DFT results

Ir (Fm-3m), under a constant hydrostatic tension of 2 GPa, in tension along [111], other stresses relaxed, stress and strain counted from the hydrostatic state by r²SCAN => spacing of the Ir-Ir neighbours stretched most by the load at 0% strain in tension 2.723 Å, spacing of the Ir-Ir neighbours stretched most by the load at 1% strain in tension 2.739 Å, spacing of the Ir-Ir neighbours stretched most by the load at 2.5% strain in tension 2.764 Å, spacing of the Ir-Ir neighbours stretched most by the load at 5% strain in tension 2.807 Å